{"formula": "bare (0001) face of ruthenium", "case": "tricarbonyl(trimethylenemethane)ruthenium adsorbed on a full inhibitor layer of pyridine (bound by pyridine → pyridine*; 2.5 per nm²), 1.57 nm² supercell", "xc": "transition-state theory on r2SCAN+rVV10", "remark": "not checked against measurements; with estimated vibrations", "Arrhenius activation energy of molecular desorption (250 °C) [eV]": 0.56, "log10 of the prefactor of molecular desorption in s⁻¹ (250 °C)": 17.6, "log10 of the rate constant of molecular desorption in s⁻¹ (150 °C)": 10.8, "log10 of the rate constant of molecular desorption in s⁻¹ (250 °C)": 12.1, "log10 of the rate constant of molecular desorption in s⁻¹ (350 °C)": 13.0}
{"formula": "amorphous HfO2 with 6.7 OH per nm²", "case": "(cyclopentadienyl)tris(dimethylamido)hafnium adsorbed on a full inhibitor layer of bis(dimethylamino)dimethylsilane (bound by SiMe2(NMe2)2 + H* → SiC4H12N* + C2H7N; 1.7 per nm²), 1.19 nm² cell", "xc": "transition-state theory on HSE06-D3(BJ)//r2SCAN+rVV10", "remark": "not checked against measurements; one patch of a glass that a learned potential made; with estimated vibrations", "Arrhenius activation energy of molecular desorption (250 °C) [eV]": 0.78, "log10 of the rate constant of molecular desorption in s⁻¹ (150 °C)": 9.8, "log10 of the rate constant of molecular desorption in s⁻¹ (250 °C)": 11.6, "log10 of the rate constant of molecular desorption in s⁻¹ (350 °C)": 12.8}
{"formula": "amorphous SiO₂ film surface with an areal OH density of 4.1/nm²", "case": "MoOF4 adsorbed on a full inhibitor layer of bis(dimethylamino)dimethylsilane (bound by SiMe2(NMe2)2 + H* → SiC4H12N* + C2H7N; 2.1 per nm²), 1.45 nm² supercell", "xc": "transition-state theory on HSE06-D3(BJ)//r2SCAN+rVV10", "remark": "not checked against measurements; one patch of a glass that a learned potential made; the slab has a lower form; with estimated vibrations", "Arrhenius activation energy of molecular desorption (400 °C) [eV]": 0.96, "log10 of the rate constant of molecular desorption in s⁻¹ (250 °C)": 8.9, "log10 of the rate constant of molecular desorption in s⁻¹ (400 °C)": 10.9, "log10 of the rate constant of molecular desorption in s⁻¹ (550 °C)": 12.2}
{"formula": "amorphous Al₂O₃ film surface with an areal OH density of 7.2/nm²", "case": "tricarbonyl(1,3-cyclohexadiene)ruthenium adsorbed, 1.11 nm² supercell", "xc": "transition-state theory on HSE06-D3(BJ)//r2SCAN+rVV10", "remark": "not checked against measurements; one patch of a glass that a learned potential made; the slab has a lower form", "Arrhenius activation energy of molecular desorption (250 °C) [eV]": 0.88, "log10 of the rate constant of molecular desorption in s⁻¹ (150 °C)": 7.8, "log10 of the rate constant of molecular desorption in s⁻¹ (250 °C)": 9.9, "log10 of the rate constant of molecular desorption in s⁻¹ (350 °C)": 11.2, "log10 of the rate constant of molecular desorption in s⁻¹ (450 °C)": 12.2}